Ti₄TaBi₂ [I4/mcm, No. 140] by r2SCAN meta-GGA -> mean Ti Bader volume 13.5 Å³, mean Ta Bader volume 24.8 Å³, mean Bi Bader volume 35.4 Å³
BiInS [C2/m, No. 12] by r²SCAN shifted to the HSE06 gap with spin–orbit coupling -> refractive index n along [010] at λ = 589 nm 3.52, principal refractive index at 589 nm (axis close to the bc-plane normal) 3.36, refractive index n for 589 nm light polarised at 7° to the c axis 4.02